Simulation summary

Q: What does HSE give for TiSn₃Te₈ (#10)?
A: The calculated Eg is 0.00 eV.

Task: estimate the HSE result for HfPbGe₂O₈ (#65).
Answer: calculated Eg 2.53 eV

Task: estimate the HSE result for SnHf3O8 (Immm).
Answer: calculated Eg 4.47 eV

Task: estimate the HSEsol result for ZnAlSiN₃ (#4).
Answer: calculated Eg 5.01 eV